1. non-crystalline InGaZnO$_4$, reaction In-O + H2O → In-OH + H-O of one molecule with one In-O bond, at one 2.13 Å bond picked for a low transition state, with the attacked In bonded to 5 O, and the leaving O to 1 Ga and 2 In at angles of 94° and 120° to the bond, with the molecule beside it, before it reacts: r2SCAN+rVV10 (remark: a learned potential made the glass; other bonds change too) Bader charge on the attacked In atom 1.91 e, net atomic charge of the leaving O from Bader analysis -1.30 e, Bader charge of the molecule-derived O -1.32 e, QTAIM charge of the transferred H atom 0.66 e
2. Ru (0001), bare, reaction HfCp(NMe2)3 → C11H22HfN3* + H* (by C-H scission; HfCp(NMe2)3 = (cyclopentadienyl)tris(dimethylamido)hafnium) at a full inhibitor layer of trichloro(propyl)silane (bound by Si(nPr)Cl3 → SiC3H7Cl* + 2 Cl*; 1.3 per nm²), supercell area 1.57 nm², p$_{gas}$ = 10 Pa: transition-state theory on optB88-vdW//r2SCAN+rVV10 (remark: not checked against measurements; the inhibitors move aside, over an unknown barrier; with estimated vibrations) Arrhenius parameter E$_a$ for the rate constant from the adsorbed state at 250 °C 1.15 eV, lg(k/s⁻¹) for the reaction starting from the adsorbed state, 250 °C 2.0, log10 k$_r$ (reverse reaction, k$_r$ in s⁻¹) at 250 °C 8.0, log10 of the reactive uptake coefficient at 250 °C 0.0
3. amorphous SiO2 with 4.1 OH per nm², reaction O-[C4H12NSi]* + MoO2Br2 → O-MoOBr2(O[C4H12NSi])* at a full inhibitor layer of bis(dimethylamino)dimethylsilane (bound by SiMe2(NMe2)2 + H* → SiC4H12N* + C2H7N; 2.1 per nm²), 1.45 nm² cell, gas at 10 Pa: transition-state theory on r2SCAN+rVV10 (remark: not checked against measurements; one patch of a glass that a learned potential made; the product can fall back, so it assumes a further step that takes 1 s; the slab has a lower form; with estimated vibrations) log10 of the net rate per site in s⁻¹ at 250 °C, for this reaction in the absence of competing ones -11.2, log10 of the net rate per site in s⁻¹ at 400 °C, for this reaction in the absence of competing ones -11.9, log10 of the net rate per site in s⁻¹ at 550 °C, for this reaction in the absence of competing ones -12.3
4. ($\bar{1}$11) facet of monoclinic HfO$_2$ hydroxylated to 2.3 terminal and 2.3 bridging OH sites per nm², band of the Zn-O stretch of O bonded to two Hf and Zn (mixed with the motion of the slab's own bonds; 2 modes per cell) at the reacting site after the step O-H* + ZnEt2 → O-ZnEt* + C2H6, computational cell 1.3 nm² in area: rev-vdW-DF2 (remark: such values missed their lab check in r2SCAN+rVV10; the product may have lower forms; less sure, as it couples to atoms that were held) mean harmonic wavenumber weighted by IR intensity 666 cm⁻¹